Within PBEsol, quasi-harmonic to first order, ErPm3 (P63/mmc) is found to have a direction-averaged linear CTE at 300 K from PBEsol of 6.9 ppm/°C, a mean linear CTE (300–1000 K, PBEsol) of 7.8 ppm/°C, an average Grüneisen parameter at 300 K (PBEsol) of 0.59 and a PBEsol thermal pressure coefficient at 300 K of 0.79 MPa/K.

The (201) surface of RaSrTi2O6 (P4/mmm) was studied in r²SCAN, where its surface formation energy equals 0.87 J/m2.

Within G0W0 with spin-orbit coupling, La3CI5 (P-1) is found to have a calculated E_gap of 0.72 eV.

V2Al4O9 (P-3c1) was studied in r²SCAN+U, where its frequency of the lowest-lying optical mode equals 83 cm-1.

Sn2Ca6NF (Fm-3m) was studied in Boltzmann equation in r²SCAN, where its wave-like tunneling fraction of the lattice thermal conductivity at 300 K from the Boltzmann transport equation with r2SCAN equals 8.42 %, its max/min LTC anisotropy at 300 K (DFT-r2SCAN + BTE) equals 1.00, its lowest principal lattice thermal conductivity at 300 K from the phonon Boltzmann equation with r2SCAN force constants equals 3.48 W m⁻¹ K⁻¹, its mean ratio of phonon line width to phonon frequency at 300 K (DFT-BTE, r2SCAN) equals 2.41 % and its mean κ_lat at T = 300 K obtained by solving the phonon Boltzmann equation with r2SCAN force constants equals 3.48 W m⁻¹ K⁻¹.

Bi6Ba6O17 (Immm) was studied in r²SCAN, with independent particles, where its optical constant k of the film at 365 nm equals 0.58 and its optical constant n of the film at a wavelength of 365 nm equals 1.98.

Within r²SCAN, Rh2Ca5 (C2/c) is found to have a B_0 of 37 GPa.

Within PBEsol, SnPt2Y (P63/mmc) is found to have a formation energy per atom of -1.02 eV atom⁻¹.

ScHfGe4 (Amm2) was studied in r²SCAN, where its volumetric mass density equals 7.87 g cm⁻³, its energy relative to competing phases equals -6 meV atom⁻¹, its cohesion energy equals 4.86 eV atom⁻¹ and its DOS at the Fermi level equals 0.26 per eV per atom.

chalcopyrite SnMgAs2 was studied in Boltzmann equation in r²SCAN, where its wave-like tunneling fraction of the lattice thermal conductivity at 300 K from the Boltzmann transport equation with r2SCAN equals 0.86 %, its max/min LTC anisotropy at 300 K (DFT-r2SCAN + BTE) equals 1.05, its lowest principal lattice thermal conductivity at 300 K from the phonon Boltzmann equation with r2SCAN force constants equals 13.69 W m⁻¹ K⁻¹, its mean ratio of phonon line width to phonon frequency at 300 K (DFT-BTE, r2SCAN) equals 0.70 % and its mean κ_lat at T = 300 K obtained by solving the phonon Boltzmann equation with r2SCAN force constants equals 13.92 W m⁻¹ K⁻¹.

Sc2SnO (Pnma) was studied in r²SCAN, where its calculated E_gap equals 0.00 eV.

BiIn8As7 (F-43m) was studied in r²SCAN with spin-orbit coupling, where its E_g (r2SCAN+SOC) equals 0.00 eV.

Within r²SCAN, Zn2GeS4 (I-4) is found to have a formation energy per atom of -0.71 eV atom⁻¹.

Within r²SCAN, PdMn5S8 (C2/m) (temperature: 300) is found to have a four-phonon contribution to the total scattering rate of heat-carrying phonons at 300 K (BTE, r2SCAN) of 5.0 % and a phonon MFP at 50% of cumulative κ_L at 300 K from the Boltzmann transport equation with r2SCAN of 61.3 nm.

Within r²SCAN+rVV10, Bi2Y3Se (P-3m1) is found to have a net spin moment of 0.00 μB per atom.

A (331) slab of half-Heusler PtScSb (F-43m) was studied in r²SCAN (remark: may be polar), where its surface formation energy equals 1.49 J/m2.